Simulation summary

| formula | case | functional | remark | result |
|---|---|---|---|---|
| interstitial C at the Σ3 (111)[1-10] symmetric tilt grain boundary in bcc Mo | one C atom per 0.17 nm² of boundary, pulled along its normal at 0 K with the lateral lattice held, 30-site bicrystal 4.5 Å across at its narrowest with boundaries 14 Å apart, strain counted from the clean bicrystal's length | r2SCAN meta-GGA | not fully relaxed | centre-to-nearest-nucleus radius of the biggest void at 27% elongation 2.8 angstrom; largest lateral slip between neighbouring atoms (at 27% strain) 1.3 Å |
| fcc Cu Σ5(310)[001] symmetric tilt grain boundary with substitutional Bi | Bi boundary coverage Γ = 1/(0.20 nm²), extension normal to the boundary at 0 K with the in-plane lattice clamped, bicrystal with 40 sites, least width 3.6 Å and 12 Å between adjacent boundaries, its length with clean boundaries defining zero strain | r2SCAN meta-GGA | not fully relaxed | centre-to-nearest-nucleus radius of the biggest void at 21% elongation 2.5 angstrom; largest lateral slip between neighbouring atoms (at 21% strain) 0.5 Å |